{"formula": "chalcopyrite AgAlS2", "xc": "DFT-r2SCAN", "E_form [eV per atom]": -0.91}
{"formula": "Dy3O4I", "sg": "#63", "xc": "DFT-PBE", "remark": "4f levels left out", "computed smallest valence-to-conduction band separation at the same k-point [eV]": 4.37}
{"formula": "PbMgGe2O6", "sg": "#147", "xc": "r²SCAN+rVV10", "bulk elastic modulus [GPa]": 64}
{"formula": "BaAu2P4", "sg": "Fddd", "xc": "DFT-r2SCAN", "bulk elastic modulus [GPa]": 46}